Computed values

crystal; functional; remark; result
GdGaO₃(100) on a NdAlO₃(101̄4) substrate; r²SCAN+rVV10; -; "work of interfacial separation 3.42 J m⁻²; shortest interfacial contact distance 1.88 Å; potential step due to the interface dipole -0.395 eV"
Os(0001) on an AlInAs₂(100) [zincblende (110)] substrate; r²SCAN+rVV10; this method failed a lab check: work of separation; work of interfacial separation 2.82 J m⁻²
rhombohedral Al₂O₃(0001) on a WSe₂(0001) substrate; r²SCAN+rVV10; -; "work of interfacial separation 0.410 J m⁻²; shortest interfacial contact distance 2.90 Å; potential step due to the interface dipole 0.489 eV"
Pt(111) on a TaB(111) substrate; r²SCAN+rVV10; -; "work of interfacial separation 5.00 J m⁻²; shortest interfacial contact distance 2.08 Å; contact potential difference (CPD) 1.45 eV"
ZrS₂(0001) on a HfS₂(0001) substrate; r²SCAN+rVV10; -; "work of interfacial separation 0.317 J m⁻²; shortest interfacial contact distance 3.61 Å; potential step due to the interface dipole 0.0651 eV"
Pnma YF3(101) on R-3m BaTiF6(10-10); r²SCAN+rVV10; -; "work of interfacial separation 0.403 J m⁻²; shortest interfacial contact distance 2.44 Å; potential step due to the interface dipole 0.600 eV"
SrCN₂(011̄2) on a Mg₂Ge(110) substrate, fit 2; r²SCAN+rVV10; -; "work of interfacial separation 0.808 J m⁻²; shortest interfacial contact distance 2.08 Å; potential step due to the interface dipole -1.82 eV"
Ca(110) on a SrAgP(101̄0) substrate; r²SCAN+rVV10; this method failed a lab check: work of separation; work of interfacial separation 1.46 J m⁻²
Cu(111) on a SnSe(100) (Pnma) substrate; r²SCAN+rVV10; this method failed a lab check: work of separation; work of interfacial separation 1.13 J m⁻²
P63/mmc SrIn2P2(0001) on P-6m2 InSe(0001); r²SCAN+rVV10; -; "work of interfacial separation 0.816 J m⁻²; shortest interfacial contact distance 3.24 Å; potential step due to the interface dipole -0.252 eV"
GaP(111)B on a CaZn₂P₂(0001) substrate; r²SCAN+rVV10; -; "work of interfacial separation 1.23 J m⁻²; shortest interfacial contact distance 2.24 Å; potential step due to the interface dipole -0.201 eV"
NiAl(110) on Ti2N(101) (anti-rutile structure); r²SCAN+rVV10; -; "work of separation (WoS) 2.69 J m⁻²; Wad (capped at 2γ_metal) 2.69 J m⁻²; contact angle θ 69.6 degrees; vertical distance across the interface 2.15 Å"
TiN(100) on an AuSn(101̄1) substrate; r²SCAN+rVV10; -; "work of interfacial separation 1.16 J m⁻²; shortest interfacial contact distance 2.39 Å; contact potential difference (CPD) -1.79 eV"
LiOH(001) on an orthorhombic BaTiO₃(100) substrate; r²SCAN+rVV10; -; "work of interfacial separation 0.689 J m⁻²; shortest interfacial contact distance 1.64 Å; potential step due to the interface dipole -1.94 eV"
RuO₂(100) on a ScNiSb(110) substrate; r²SCAN+rVV10; this method failed a lab check: work of separation; work of interfacial separation 3.06 J m⁻²
Sn(110) on a Ti₂N(110) substrate, fit 2; r²SCAN+rVV10; -; "work of interfacial separation 3.47 J m⁻²; shortest interfacial contact distance 2.80 Å; contact potential difference (CPD) 0.878 eV"